| Crystal | Space group | System | Functional | Average nearest-neighbor distance ⟨d$_{NN}$⟩ [angstrom] | Film thickness (nucleus to nucleus) [angstrom] | Shortest nearest-neighbor distance [angstrom] |
|---|---|---|---|---|---|---|
| Ca4PdAu2Ag | R-3m | (11-20) surface, 12.6 Å film | r2SCAN | 2.983 | 10.51 | 2.866 |